Simulation summary

According to r2SCAN with semicore states, a Zn atom (bonded to 4 O at 1.93 to 2.01 Å) in InGaZnO$_{4}$ (amorphous, low density, 5.53 g/cm³) (undefected host, quenched structure no. 4) (remark: such values missed their lab check; a learned potential made the glass) has a ⁶⁷Zn quadrupole coupling C_Q (eQV_zz/h) of -17.5 MHz.